Simulation summary

HgCd3GeTe6 [P21, monoclinic] | HSE06 | E_f: -0.4 eV/atom